compound & space group & case & theory & remark & result \\
\hline
W & Im-3m & Ni migration by the vacancy mechanism, path: the lowest for long-range travel, on W's site, paired with a vacancy of W & DFT (PBEsol) & this method missed its lab check & activation volume for migration (positive when the barrier increases with pressure) 0.0 Å^3; lowest slope of migration energy vs. tensile biaxial strain in the (110) plane among hop orientations -55 meV/%; dE_m/dε for in-plane biaxial strain, (110) plane (ε > 0 in tension, max. over orientations) 43 meV/%; lowest (signed) strain coefficient of the migration energy among orientations, under uniaxial tension along [100] -11 meV/%; max. dE_m/dε over orientations (uniaxial stress ∥ [100], tensile ε > 0) 6 meV/% \\
gas-phase protolysis TaH2Cp2(OH) + H2O → TaHCp2(OH)2 + H2 & - & - & transition-state theory with Eckart tunneling on ωB97M-V//ωB97X-D3(BJ) & this method missed its lab check on rates; part of the path wasn't followed, so the barrier may be higher & log10(k$_∞$/k$_{coll}$) at 100 °C -17.4; log10(k$_∞$/k$_{coll}$) at 200 °C -14.7; log10(k$_∞$/k$_{coll}$) at 300 °C -12.9; log10(k$_∞$/k$_{coll}$) at 400 °C -11.6 \\